Computed values

reaction RuF5* → RuF4* + F* on Al-terminated RuAl(100) precovered with 5.6 CH3 per nm², slab cell with a surface area of 1.07 nm² by optB88-vdW//rev-vdW-DF2 (remark: the same calculation in rev-vdW-DF2 missed its lab check on clean surfaces' barriers; the layer rearranges into a higher form than its reference, and a lower one may exist) -> activation barrier from the adsorbed reactant 0.54 eV, reverse activation barrier from the separately adsorbed products 2.22 eV, energy of the transition state less that on the clean surface, both relative to the gas 1.48 eV
single added water, H₂O or 2OH, in amorphous Ga–Zn–O (Ga:Zn = 1:1 at.), at a site beside a void where it rests at charge 0 as two hydroxyls, with O bonded to Zn at 2.01 Å, Zn at 2.04 Å, Zn at 2.07 Å, and O bonded to Zn at 1.95 Å, Zn at 1.97 Å, Zn at 2.15 Å, Fermi level at the conduction band minimum, against water vapour by HISS (remark: a learned potential made the glass; not checked against measurements, and a related check on crystals missed; without dispersion; one site in one model; includes a lasting rearrangement of the glass) -> formation energy (charge 0) -1.62 eV
amorphous phase of GeO$_{2}$, reaction Ge-O + HCl → Ge-Cl + H-O of one molecule with one Ge-O bond, site-averaged over 3 representative bonds by PBE0-D3(BJ) on r2SCAN+rVV10 geometries (remark: barely checked against measurements; a learned potential made the glass; probably about 0.2 eV too low, to judge by coupled cluster on molecules; at some sites the attacked bond doesn't fully break; a higher saddle may lie on the way; at some sites a higher saddle may lie on the way) -> transition-state energy (relative to the free gas and the empty glass) 0.79 eV, activation barrier (from the molecule's lowest state beside the bond) 1.08 eV
the gas-phase ligand exchange Ir(hfac)(CO)2 + BH3 → IrH(CO)2 + BH2OC(CF3)(CHC(CF3)(O)), hfac: hexafluoroacetylacetonate by transition-state theory with Eckart tunneling on PW6B95-D3(BJ)//ωB97X-D3(BJ) (remark: not checked against measurements; overstated, as the saddle lies below the reactants) -> log10 of the rate constant in cm³ molecule⁻¹ s⁻¹ (100 °C, high-pressure limit) -14.2, log10 of the rate constant in cm³ molecule⁻¹ s⁻¹ (200 °C, high-pressure limit) -14.0, log10 of the rate constant in cm³ molecule⁻¹ s⁻¹ (300 °C, high-pressure limit) -13.9, log10 of the rate constant in cm³ molecule⁻¹ s⁻¹ (400 °C, high-pressure limit) -13.7
ZrHfO$_{4}$ (Pc), N–Y complex (N$_{\mathrm{O}}$–Y$_{\mathrm{Zr}}$), polar orthorhombic phase, Hf and Zr in alternate (001) planes, charge +3, spin 1/2, on the O site with 1 Hf and 2 Zr at a mean 2.11 Å, about C1 symmetry, nucleus: Y with 7 O at 2.09 to 2.77 Å and 1 N at 2.35 Å, part of the defect, 2.35 Å from the atom with the most spin by HSE06 (remark: the isotropic part lacks core polarization) -> principal ⁸⁹Y hyperfine value (smallest in size) -0.58 MHz, principal ⁸⁹Y hyperfine value (middle in size) -0.68 MHz, principal ⁸⁹Y hyperfine value (largest in size) -9.56 MHz
polar orthorhombic (Pca21) Hf0.5Zr0.5O2 with Gd on 6.25% of the cation sites and compensating vacancies on 1.56% of the O sites, clamped to the polar phase's (001) plane at +2% biaxial strain, in its own lowest orientation, one quasi-random Hf15Zr15Gd2O63 cell by HSE06 on r2SCAN+rVV10 geometries (remark: not checked against measurements) -> energy relative to the polar Pca21 film -13.2 meV per formula unit
(Mg, Hf)-codoped w-AlN with Mg on 8.33% and Hf on 8.33% of cation sites, film orientation (0001), biaxial strain -2%, one Al$_{40}$Mg$_{4}$Hf$_{4}$N$_{48}$ SQS, switching path: uniform, via layered hexagonal by HSE06 on r2SCAN+rVV10 geometries -> computed band gap (at the transition state) 3.12 eV
initially clean m-HfO$_{2}$(-111) carrying 0.8 added HF per nm², recoil ejection of Hf from the surface, outward normal recoil of Hf (6 Hf-O, 1 Hf-F surface bonds, depth 1.71 Å below the top atom), cell area 1.31 nm², 0 K by r2SCAN molecular dynamics (remark: not checked against measurements; may be off, as the trajectory didn't conserve energy well; it passes close to another atom; from the kinematics of one elastic head-on hit from behind, so not a sputtering threshold) -> minimum He ion energy to give the threshold recoil 282 eV, minimum Ne ion energy to give the threshold recoil 66.3 eV, minimum Ar ion energy to give the threshold recoil 40.5 eV, minimum Kr ion energy to give the threshold recoil 27.8 eV, minimum Xe ion energy to give the threshold recoil 24.8 eV, minimum electron energy to give the threshold recoil 997 keV